ordered HfSe$_{0.4}$S$_{2.6}$ [P2$_1$/m, no. 11] by HSE06+D3 → calculated minimum direct energy gap 1.92 eV, density 6.15 g/cm^3, decomposition energy (negative if stable) -4 meV/atom
Cs2CO3 [P21/c] by HSE → calculated minimum direct energy gap 5.10 eV